First-principles data

formula; space group; system; method; remark; result
amorphous InGaZn4O7 capped with amorphous Al2O3; -; "O atom (bonded to 3 Zn at 2.00 to 2.07 Å and 1 In at 2.17 Å; 6.0 Å from the defect's centre; 6.9 Å into the amorphous InGaZn4O7 from the interface) at N on O's site with added H (charge +3; spin moment 1 μB; 5.8 Å into the amorphous InGaZn4O7 from the interface) in a stack"; r²SCAN ΔSCF on HSE06 geometries; "atoms' shifts narrowly missed their lab check; one small model of the interface; the mean of any spin-split line; includes a wider rearrangement of the stack; atoms move off their sites"; defect-induced shift in the O 1s binding energy of the same atom 0.62 eV
amorphous Ga2O3; -; "O atom (bonded to 4 Ga; 3.41 Å from the defect) at interstitial H (charge -1; as a hydroxyl; nearest metals Ga at 2.4 Å, Ga at 2.6 Å, Ga at 2.8 Å, Ga at 2.8 Å and Ga at 2.9 Å)"; r²SCAN; "such values missed their lab check; a learned potential made the glass; metals trap two of the electrons"; "C_Q (e²qQ/h) of ¹⁷O 2.24 MHz; electric-field-gradient (EFG) asymmetry η 0.35"
amorphous gallium zinc oxide with an atomic Ga:Zn ratio of 5:1; -; O atom (bonded to 2 Ga and 1 Zn at 1.81 to 2.02 Å), pristine, quenched model 4; r²SCAN with semicore states; "such values missed their lab check; a learned potential made the glass"; C_Q (e²qQ/h) of ¹⁷O 5.31 MHz
zinc-blende gallium phosphide; F-43m; hydrogen in an interstitial position, charge +1, C3v symmetry, local vibrational mode: the highest of 4, mainly a stretch of P-H; PBEsol at r²SCAN's lattice; rough, as the stretch pulls hard on its neighbours; harmonic frequency calculated in the 64-atom host supercell with one k-point 2297 1/cm
zirconium silicate; I41/amd; molybdenum in an interstitial position; HSE06; -; "minimum Mo–O interatomic distance in charge state 0 2.14 Å; minimum Mo–O interatomic distance in charge state -2 2.14 Å"
BiSbTe3; P2/m; titanium on the bismuth site, atomically ordered alloy; r²SCAN+rVV10 with HSE06 band edges; "an unsure finite-size correction; spin-orbit coupling matters here, and is left out; less sure for a partly filled d or f shell; this method missed its lab check"; "(1+/0) defect level above the top of the valence band 0.36 eV; (1+/0) defect level below the bottom of the conduction band 0.25 eV"
α-quartz SiO2(10-10) with 7.6 vicinal silanols per nm²; -; "etch step (*O)2SiF2 + HF(g) → (*O)SiF3 + *OH (HF breaking the Si-O back bond; once the site has reacted with 1 HF), A_cell = 1.31 nm²"; RPBE//r²SCAN+rVV10; r2SCAN+rVV10 missed its lab check on barriers; "activation energy from the adsorbed state 1.71 eV; ΔETS vs. isolated reactants 1.25 eV; reverse barrier height 1.35 eV"
gaseous Ni(OH)(dmap); -; name: (1-dimethylamino-2-propoxo)(hydroxo)nickel; G0W0@ωB97X-D3(BJ)//ωB97X-D3(BJ); not checked against measurements; "vertical ionization energy from occupied level 19 (counted from the HOMO, degenerate levels as one) 12.9 eV; vertical ionization energy from occupied level 20 (counted from the HOMO, degenerate levels as one) 13.2 eV; vertical ionization energy from occupied level 21 (counted from the HOMO, degenerate levels as one) 13.2 eV; vertical ionization energy from occupied level 22 (counted from the HOMO, degenerate levels as one) 13.3 eV; vertical ionization energy from occupied level 23 (counted from the HOMO, degenerate levels as one) 13.3 eV; vertical ionization energy from occupied level 24 (counted from the HOMO, degenerate levels as one) 13.7 eV"
elementary step TaF5(ads) + Al(ads) → TaF4(ads) + AlF(ads) on Al-terminated Al3Ta(110) at a precoverage of 17.2 Al nm⁻²; -; slab cell with a surface area of 1.4 nm²; optB88-vdW//rev-vdW-DF2; "the same calculation in rev-vdW-DF2 missed its lab check on clean surfaces' barriers; the barrier may be too low, as DFT didn't follow the whole path; a lower minimum lies just before the saddle; DFT didn't follow the whole path"; activation barrier from reactants adsorbed at infinite separation 0.30 eV
aqueous oxidation of the Si-H bond of Si(SiH3)F2-H (a cluster model of silicon) by H2O2 with HF; -; stepwise oxidation mechanism, with 3 additional explicit waters, etchant as a preformed complex at 1 M; B3LYP-D4/C-PCM; this method missed its lab check; ΔG at 25 °C from the lower to the upper of the two points defining the ωB97M-V barrier 75.2 kJ/mol
V_O with added N near the a-HfO2/a-SiO2 interface; -; at a depth of 5.5 Å in amorphous HfO2 from interface 1; r²SCAN; "one site in one model; the passivant doesn't stay bonded at the defect; the defect moves or rebonds away from this site; includes a wider rearrangement of the stack; an unsure charge correction; the same calculation in HSE06 missed its lab check"; Et − Ev (+5/+4), a-HfO2 1.01 eV
Si3Ge (P-4m2) with Bi on 0.521% of the Si sites (1.9×10²⁰ cm⁻³); -; ordered alloy, periodic array of neutral dopants, site beside 2 Si and 2 Ge, at the undoped r2SCAN lattice, site symmetry mm2, no spin-orbit coupling; TASK on r²SCAN geometries; "the same calculation in HSE06 missed its lab check; another form is close in energy, and other methods may prefer it"; "optical effective mass m*_opt from rigidly filling the undoped host's conduction band with as many electrons 0.446 m0; unscreened plasmon energy of the undoped host at matched electron density in the rigid-band approximation (RBA) 0.763 eV"
amorphous gallium zinc oxide with an atomic Ga:Zn ratio of 1:5; -; "O atom (bonded to 4 Zn; 3.71 Å from the defect) at an O vacancy (charge +2; the missing O was bonded to 1 Ga and 3 Zn; nearest metals Ga at 2.0 Å, Zn at 2.1 Å, Zn at 2.6 Å, Zn at 2.7 Å and Ga at 3.2 Å)"; r²SCAN; "not checked against measurements; a learned potential made the glass; without the cell's charged background, about 0.2 eV higher per unit of positive charge; with the core hole its sign may differ"; "initial-state O 1s binding energy relative to the average for oxygen in the defect-free film 0.27 eV; O 1s binding energy shift in the initial-state approximation, relative to the same atom without the defect -0.11 eV"
the reaction N2H4* → NH2NH* + H* on Mo(321) precovered with 3.0 (CH3)3CN per nm²; -; 1.67 nm² cell; harmonic transition-state theory on rev-vdW-DF2; "this method missed its lab check on clean surfaces' barriers; the layer has a lower arrangement that the search missed; the search may have missed a lower arrangement of the layer; any barrier to entering the layer is left out"; log10 of the reactive sticking coefficient at 300 °C, neglecting site blocking by the layer 0.0
monoclinic HfO2; P21/c; Lu on Hf's site next to S on O's site, charge 0, spin 1/2, on the O site with 3 Hf at a mean 2.08 Å, about C1 symmetry, nucleus: S with 2 O at 2.35 to 2.57 Å, 3 Hf at 2.44 to 2.76 Å and 1 Lu at 2.89 Å, part of the defect and with the most spin; HSE06; "this charge is never the stable one; the isotropic part lacks core polarization"; "isotropic component of the sulfur-33 hyperfine interaction 29.2 MHz; ³³S anisotropic hf interaction constant b (A_parallel = a_iso + 2b) 60.2 MHz"
Ru at the Σ9 (114)[1-10] symmetric tilt grain boundary in fcc Cu; -; substituting on the most compressed Cu site, one solute atom per 1.08 nm²; r²SCAN; this method missed its lab check; solute segregation energy, referenced to a substitutional site in bulk Cu (negative values favour segregation) 0.10 eV
wurtzite Al0.75Sc0.25N with Ca on 2.08% of the cation sites and Si on 2.08% of the cation sites; -; stress-free, one quasi-random Al34Sc12SiCaN48 cell, uniform polarization reversal through the layered hexagonal structure; PBEsol; not checked against measurements; "polarization switching barrier 97.2 meV per formula unit; ΔE between final and initial polarization states, E_final − E_initial, with dopants kept on their original sites 10.5 meV per formula unit; half the switched polarization along c 116.0 μC/cm²"
H_O (one H on an O site) in amorphous In-Ga-Mg oxide with In:Ga:Mg = 1:1:1; -; -; DD-PBE0; "a learned potential made the glass; not checked against measurements"; "standard deviation over vacancy sites of the energy change per H on trapping H from H2 gas, charge 0 for the empty and +1 for the filled vacancy, Fermi level at the conduction band minimum (CBM) 0.47 eV; standard deviation over vacancy sites of the energy change per H on trapping H from H2 gas, charge +2 for the empty and +1 for the filled vacancy, Fermi level at the conduction band minimum (CBM) 0.47 eV"
a single Mg adatom at a close-packed step of Nb(110); -; -; transition-state theory on r²SCAN+rVV10 with PBEsol's prefactor; "this method missed its lab check on barriers; the slab's magnetism may be an artefact; only a scale, as the barrier is under 3 kT"; "step-edge diffusion hop rate per path along the lower side of the step at 250 °C 1.2e+11 s⁻¹; step-edge diffusion hop rate per path along the lower side of the step at 400 °C 2.4e+11 s⁻¹"
OH/H-terminated Si(100)-(2×1) (one of each per dimer, all OH on the same side of the dimer row); -; band of the Si-O stretch of OH bonded to Si (2 modes per cell) at the reacting site before the step O-H* + O-MoO2Cl* → (O)2MoO2* + HCl (earlier: MoO2Cl2 binds at O-H and loses Cl as HCl), 1.2 nm² per periodic cell; PBEsol; another conformer than in r2SCAN+rVV10; intensity-weighted mean harmonic frequency 788 1/cm
silicon carbide; P63mc; Si knock-on, PKA in 4H (one of the polytype's inequivalent sites, bonds to 4 C), 192-atom supercell at 0 K, launched ~3° from [11-20], 37° from a nearest-neighbour bond, impact parameter 0.2 Å to the Si atom 3.1 Å in front, E_PKA = 56.3 eV, one trajectory; r²SCAN molecular dynamics; -; "ΔE_pot at 415.22 fs (relative to the pristine crystal) 27.61 eV; ΔE_pot at 618.98 fs (relative to the pristine crystal) 19.34 eV"
gas-phase abstraction step Ni(TMEDA)Cl2 + NH2 → Ni(CH3N(CH2)CH2CH2N(CH3)CH3)Cl2 + NH3; -; tmeda: tetramethylethylenediamine; PBE0-D3(BJ)//ωB97X-D3(BJ); "the same calculation in ωB97M-V missed its lab check on transition metals' reaction enthalpies; spin-contaminated"; enthalpy change of the reaction at 298 K -103.4 kJ/mol
H adatom on Ir(111) at an hfac precoverage of 2.5×10¹⁴ cm⁻²; -; 1.61 nm² cell, hfac: hexafluoroacetylacetonate; r²SCAN+rVV10//rev-vdW-DF2; "the same calculation in rev-vdW-DF2 missed its lab check on clean surfaces; the clean surface's cell may differ in width"; change in adsorbate binding energy from the clean surface (positive = weakened, negative = strengthened) 0.04 eV
ordered Hf0.5Zr0.5O2; Pc; defect pair of nitrogen on the oxygen site and scandium on the hafnium site, polar orthorhombic phase, alternating Hf and Zr (001) planes, 0 charge state, 3-fold coordinated O site, C1 symmetry; RPBE at r²SCAN's lattice; -; d(N–O) at the defect 1.528 Å